First-principles data

compound	case	method	remark	shortest scandium-molybdenum distance [angstrom]	scandium solute charge by Bader partitioning [e]	change in grain boundary normal expansion with respect to the clean boundary [angstrom]
Sc at the Σ3 (112)[1-10] symmetric tilt grain boundary (coherent twin) in bcc Mo	substituting for Mo, 1.37 solute atoms per nm²	r²SCAN	the solute's site lies off the boundary plane	2.79	1.39	0.03